Within PBEsol, YGaH6 (yttrium gallium hydride) (R-3m, no. 166) (+2% equibiaxial strain in (0001)) is found to have a density of states within about 0.2 eV of the Fermi energy of 0.106 states/eV per atom, an energy difference ΔE with respect to the unstrained lattice of 3.414 meV per atom and a mean in-plane normal stress in the tension-positive convention of 3.304 GPa.

PtAg2Cu3 intermetallic (P-6m2, no. 187) was studied in PBEsol+SOC, where its density of states within about 0.2 eV of the Fermi energy equals 0.346 states/eV per atom.

Ni2Cu3 intermetallic (R-3m, no. 166) was studied in TM, where its density of states within about 0.2 eV of the Fermi energy equals 0.650 states/eV per atom, its degree of spin polarisation around E_F equals -22.72 % and its largest single-site spin moment (m_max) equals 0.246 μ_B.

Within TASK, ordered SnSe0.5Te0.5 (Pmmn, no. 59) is found to have a density of states within about 0.2 eV of the Fermi energy of 0.067 states/eV per atom.

Within r²SCAN, Sc2In2S (scandium indium sulfide) (R-3m, no. 166) (uniaxial [11-20] strain of -1.5%) is found to have a density of states within about 0.2 eV of the Fermi energy of 0.609 states/eV per atom, an energy difference ΔE with respect to the unstrained lattice of 1.312 meV per atom and a tension-positive uniaxial stress of -1.214 GPa.

TaRh2Al intermetallic (Fm-3m, no. 225) was studied in BLYP, where its density of states within about 0.2 eV of the Fermi energy equals 1.135 states/eV per atom and its average Fermi velocity equals 2.393 10⁵ m/s.

TiIrCoAl intermetallic (F-43m, no. 216) (pressure: 4 GPa) was studied in r²SCAN+rVV10, where its density of states within about 0.2 eV of the Fermi energy equals 0.265 states/eV per atom, its average Fermi velocity equals 4.613 10⁵ m/s, its degree of spin polarisation around E_F equals 99.95 % and its largest single-site spin moment (m_max) equals 1.252 μ_B.

Within PBEsol, Ru2SrSiP (I4mm, no. 107) is found to have a density of states within about 0.2 eV of the Fermi energy of 0.453 states/eV per atom, a Hill-averaged shear modulus G_H of 76.23 GPa, an isotropic Young's modulus in the Voigt–Reuss–Hill (VRH) scheme of 180.5 GPa, an elastic stiffness constant C11 of 249.1 GPa, an elastic stiffness constant C12 of 97.89 GPa and an elastic stiffness constant C13 of 47.52 GPa.

Within rVV10, NbPt2 intermetallic (Immm, no. 71) (ε_biax = +1.6% in the (001) plane, all other strains zero) is found to have a density of states within about 0.2 eV of the Fermi energy of 0.652 states/eV per atom, an average Fermi velocity of 5.391 10⁵ m/s, an energy difference ΔE with respect to the unstrained lattice of 13.34 meV per atom and a mean in-plane normal stress in the tension-positive convention of 7.856 GPa.

PtCuZn intermetallic (I4mm, no. 107) was studied in SCAN, where its density of states within about 0.2 eV of the Fermi energy equals 0.234 states/eV per atom and its average Fermi velocity equals 9.326 10⁵ m/s.

TiPtAuAg intermetallic (I-4m2, no. 119) was studied in HSE06, where its density of states within about 0.2 eV of the Fermi energy equals 0.323 states/eV per atom and its average Fermi velocity equals 3.100 10⁵ m/s.

Mn2GaGe (manganese gallium germanide) (I4mm, no. 107) was studied in HSE12s (remark: doubtful: it relaxed to a cell whose proportions differ from the given one's by over 8%), where its density of states within about 0.2 eV of the Fermi energy equals 0.331 states/eV per atom, its degree of spin polarisation around E_F equals -20.23 % and its largest single-site spin moment (m_max) equals 4.430 μ_B.

Within LDA, FeCoNi2 (P4/mmm) (+2% biaxial strain in the (001) plane, other dimensions held) is found to have a density of states within about 0.2 eV of the Fermi energy of 0.886 states/eV per atom, an average Fermi velocity of 2.923 10⁵ m/s, a degree of spin polarisation around E_F of -51.12 %, a largest single-site spin moment (m_max) of 2.587 μ_B, an energy difference ΔE with respect to the unstrained lattice of 13.07 meV per atom and a mean in-plane normal stress in the tension-positive convention of 9.837 GPa.

TiNbAl6 intermetallic (P4/mmm, no. 123) was studied in PBEsol, where its density of states within about 0.2 eV of the Fermi energy equals 0.291 states/eV per atom, its Hill-averaged shear modulus G_H equals 102.8 GPa, its isotropic Young's modulus in the Voigt–Reuss–Hill (VRH) scheme equals 240.8 GPa, its elastic stiffness constant C11 equals 230.0 GPa, its elastic stiffness constant C12 equals 96.46 GPa and its elastic stiffness constant C13 equals 48.03 GPa.

TaPd5 (Cmmm) (+1.6% biaxial strain in the (010) plane) was studied in rev-vdW-DF2, where its density of states within about 0.2 eV of the Fermi energy equals 0.536 states/eV per atom.

Within rMS-RPBEl, Ca2Pd3Ag (R-3m) is found to have a density of states within about 0.2 eV of the Fermi energy of 0.421 states/eV per atom.

Sc3PtRh2Ga3 (P-62m) was studied in LDA, where its density of states within about 0.2 eV of the Fermi energy equals 0.695 states/eV per atom.

WNbCSn (P-6m2, no. 187) was studied in r²SCAN+SOC, where its density of states within about 0.2 eV of the Fermi energy equals 0.605 states/eV per atom.

Within PBEsol, TiTaWMo intermetallic (Pm, no. 6) is found to have a density of states within about 0.2 eV of the Fermi energy of 1.024 states/eV per atom, an average Fermi velocity of 3.999 10⁵ m/s, a Hill-averaged shear modulus G_H of 70.79 GPa, an isotropic Young's modulus in the Voigt–Reuss–Hill (VRH) scheme of 192.1 GPa, a direction-averaged ω_p of 6.248 eV and a (ρλ)_avg over directions of 6.548 10⁻¹⁶ Ω m².

Within HSE12s+SOC, PdNiGe (P4/nmm) is found to have a density of states within about 0.2 eV of the Fermi energy of 0.133 states/eV per atom.

Hf2PdN (hafnium palladium nitride) (R3m, no. 160) was studied in LDA, where its density of states within about 0.2 eV of the Fermi energy equals 0.615 states/eV per atom and its average Fermi velocity equals 3.013 10⁵ m/s.

Within PBEsol+SOC, CdLa3O (cadmium lanthanum oxide) (Pm-3m, no. 221) (remark: doubtful) is found to have a density of states within about 0.2 eV of the Fermi energy of 0.697 states/eV per atom.

Within PBEsol+SOC, Y3Pd2Ga intermetallic (P4/mmm, no. 123) is found to have a density of states within about 0.2 eV of the Fermi energy of 0.600 states/eV per atom.

Within OFR2, Hf2MoPd intermetallic (Fm-3m, no. 225) is found to have a density of states within about 0.2 eV of the Fermi energy of 0.393 states/eV per atom and an average Fermi velocity of 4.370 10⁵ m/s.